crystal & symmetry & theory & net moment [μB/atom] \\
\hline
Ti5MoC2N4 & P-3m1 & DFT (r2SCAN) & 0.00 \\